Calculated properties

crystal	symmetry	functional	result
triclinic C$_{13}$H$_{13}$BrN$_{2}$O$_{3}$	P-1	r²SCAN+rVV10	mean Bader effective charge Q$_{B}$ of C 0.31 e; mean Bader effective charge Q$_{B}$ of H 0.10 e; mean Bader effective charge Q$_{B}$ of O -1.18 e; mean Bader effective charge Q$_{B}$ of N -0.85 e; mean Bader effective charge Q$_{B}$ of Br -0.09 e
Ti6Pb2O	P-3m1	r2SCAN	mean Bader effective charge Q$_{B}$ of Ti 0.79 e; mean Bader effective charge Q$_{B}$ of Pb -1.60 e; mean Bader effective charge Q$_{B}$ of O -1.52 e
trigonal IrNiLaO$_{6}$	P312	r²SCAN+U	mean Bader effective charge Q$_{B}$ of La 2.29 e; mean Bader effective charge Q$_{B}$ of Ni 1.49 e; mean Bader effective charge Q$_{B}$ of Ir 2.29 e; mean Bader effective charge Q$_{B}$ of O -1.01 e
orthorhombic CuBaSi$_{2}$As$_{3}$	Pnma	r2SCAN	mean Bader effective charge Q$_{B}$ of Ba 1.42 e; mean Bader effective charge Q$_{B}$ of Cu 0.13 e; mean Bader effective charge Q$_{B}$ of Si 0.86 e; mean Bader effective charge Q$_{B}$ of As -1.09 e
Ba2RhZn3	Fmmm	r2SCAN	mean Bader effective charge Q$_{B}$ of Ba 1.18 e; mean Bader effective charge Q$_{B}$ of Rh -1.18 e; mean Bader effective charge Q$_{B}$ of Zn -0.39 e
trigonal TaCsTeO$_{6}$	P312	r2SCAN	mean Bader effective charge Q$_{B}$ of Cs 0.93 e; mean Bader effective charge Q$_{B}$ of Ta 3.01 e; mean Bader effective charge Q$_{B}$ of Te 3.42 e; mean Bader effective charge Q$_{B}$ of O -1.23 e
Ti5Si	P-62m	r2SCAN	mean Bader effective charge Q$_{B}$ of Ti 0.39 e; mean Bader effective charge Q$_{B}$ of Si -1.96 e
triclinic C$_{10}$H$_{15}$ClCuN$_{2}$O$_{2}$S	P-1	r²SCAN+rVV10	mean Bader effective charge Q$_{B}$ of Cl -0.67 e
tetragonal Au$_{5}$Sb$_{3}$	P4/mmm	r2SCAN	mean Bader effective charge Q$_{B}$ of Au -0.27 e; mean Bader effective charge Q$_{B}$ of Sb 0.46 e
RbFe2AuI8	C2/m	r²SCAN+U+rVV10	mean Bader effective charge Q$_{B}$ of Rb 0.86 e; mean Bader effective charge Q$_{B}$ of Fe 1.09 e; mean Bader effective charge Q$_{B}$ of Au 0.14 e; mean Bader effective charge Q$_{B}$ of I -0.40 e
BaGa4Sn12	Im-3	r2SCAN	mean Bader effective charge Q$_{B}$ of Ba 1.32 e; mean Bader effective charge Q$_{B}$ of Ga -0.18 e; mean Bader effective charge Q$_{B}$ of Sn -0.05 e
orthorhombic MgLaKS$_{3}$	Pnma	r²SCAN+rVV10	mean Bader effective charge Q$_{B}$ of K 0.82 e; mean Bader effective charge Q$_{B}$ of La 1.94 e; mean Bader effective charge Q$_{B}$ of Mg 1.66 e; mean Bader effective charge Q$_{B}$ of S -1.47 e
triclinic Mo$_{5}$Fe$_{4}$NaO$_{20}$	P-1	r²SCAN+U	mean Bader effective charge Q$_{B}$ of Na 0.90 e; mean Bader effective charge Q$_{B}$ of Fe 1.70 e; mean Bader effective charge Q$_{B}$ of Mo 2.78 e; mean Bader effective charge Q$_{B}$ of O -1.08 e
Ca3RhCu3	C2/m	r2SCAN	mean Bader effective charge Q$_{B}$ of Ca 1.32 e; mean Bader effective charge Q$_{B}$ of Rh -1.22 e; mean Bader effective charge Q$_{B}$ of Cu -0.92 e
BaMg30FeO32	P4/mmm	r²SCAN+U	mean Bader effective charge Q$_{B}$ of Ba 1.36 e; mean Bader effective charge Q$_{B}$ of Mg 1.74 e; mean Bader effective charge Q$_{B}$ of Fe 1.38 e; mean Bader effective charge Q$_{B}$ of O -1.72 e
orthorhombic Zn$_{9}$Rh$_{4}$Y$_{11}$	Cmmm	r2SCAN	mean Bader effective charge Q$_{B}$ of Y 1.52 e; mean Bader effective charge Q$_{B}$ of Rh -1.69 e; mean Bader effective charge Q$_{B}$ of Zn -1.10 e